Formula	Case	Method	d$_{min}$(Zr–W) [Å]	Sheet deformation energy [eV]
one Zr atom on a free-standing 1H-WS$_{2}$ sheet with an O impurity on one S site of the upper surface	at the transition state for passing through	r²SCAN+rVV10	2.55	8.89